According to r²SCAN ΔSCF on r²SCAN+rVV10 geometries, a Cl atom (in Cl4W; bonded to W) of reacted WCl5 (split into Cl4W (on Ni and Si) and Cl (on Si)) on clean NiSi(010) slab (Miller indices referred to the Pnma cell with b shortest) (adsorbed at an areal density of 0.89/nm²) (remark: not checked against measurements; the thin slab distorts; the surface is metastable, as it has a lower form; other products may be lower) has a Cl 2p3/2 BE shift, initial-state part (adsorbate-free surface WF added, reference: Cl bonded to H in gas-phase HCl) of -0.51 eV.